Calculated properties

At the r2SCAN meta-GGA level, tetragonal CaLa4Te5 [I4/mmm, No. 139] shows a N(E) within ~0.4 eV of E_F of 0.595 states/eV per atom.
According to HSE06 hybrid DFT, Ta_{Nb} (6-fold site) in tetragonal Nb3Si2 [P4/mbm, No. 127] (1/18 substitution) has a N(E) within ~0.4 eV of E_F of 0.441 states/eV per atom.
According to HSE06 hybrid DFT, tetragonal Zr2PdGe2 [P4/mbm, No. 127] has a N(E) within ~0.4 eV of E_F of 0.332 states/eV per atom.
According to HSE03, hexagonal TaMo3S6Se2 [P-6m2, No. 187] has a N(E) within ~0.4 eV of E_F of 0.160 states/eV per atom.